{"compound": "near-interface Si vacancy at nitrided SiO2 on the polar faces of 4H-SiC", "system": "3.2 Å into the 4H-SiC from interface 1, the Si face, (0001), of 4H-SiC against nitrided SiO2, at a site bonded to 4 C", "method": "HSE06", "remark": "one site in one model; the defect moves or rebonds away from this site; its rebonding leaves an atom further out short of a bond; this method missed its lab check", "isotropic C-13 hyperfine coupling of the atom with the most spin (charge state +1) [MHz]": 125.2}